Simulation summary

formula; symmetry; functional; energy separation between the two highest valence bands [eV]
HfBaLi2S4; I-42m; r2SCAN; 0.31
Cs3B6H12Se4Br; P63mc; r2SCAN; 0.00
bromide of Millon's base (Hg2NBr); -; r²SCAN+rVV10; 0.08
AuAg5F4; Cm; r2SCAN; 0.28
C7H5ClN2O3; P21/c; r²SCAN+rVV10; 0.00
PbSeBr6; R-3; r²SCAN+rVV10; 0.58
SnNa2SiS4; Pmn21; r²SCAN+rVV10; 0.00
SmScO3; Pnma; r2SCAN; 0.00
Ag3PS4; P-43n; r2SCAN; 0.00
SnK2Cl2F4; I4/mmm; r2SCAN; 0.00
Tl5BrF4; C2/m; r²SCAN+rVV10; 0.80
Cu2Bi5Rb3S10; Pnnm; r²SCAN+rVV10; 0.00
Ca2Nb2O7; P21; r2SCAN; 0.00
Cd2OS; Cm; r2SCAN; 0.14
C13H11N3O5; P21; r²SCAN+rVV10; 0.00
roterbärite (PdCuBiSe3); -; r2SCAN; 0.00
C20H10Cl2N2O2; P-1; r²SCAN+rVV10; 0.77
ThRb2Cl8; C2/m; r²SCAN+rVV10; 0.16
CdCuNaSe2; P2/c; r2SCAN; 0.35
AgTl2K3Cl6; C2/m; r²SCAN+rVV10; 0.08
C7H17Cl3NOTa; P-1; r²SCAN+rVV10; 0.06
NaICl2; R-3m; r²SCAN+rVV10; 0.00
Ag5I4Cl; R3m; r²SCAN+rVV10; 0.00
BiLaO3; Pnma; r2SCAN; 0.28
C12H12Br3N2Sb; P-1; r²SCAN+rVV10; 0.21
K4P2Se6·4H2O; Cmce; r2SCAN; 0.00
C11H17Cl3O4; P21; r²SCAN+rVV10; 0.00
C14H12N2O; P-1; r²SCAN+rVV10; 0.02
Sr2Ga2S5; Pbca; r2SCAN; 0.00
beta-Dy2B4O9; -; r2SCAN; 0.09
CaFe2O4-type Y2SrO4; -; r2SCAN; 0.00
AlNaF4; Cmcm; r2SCAN; 0.09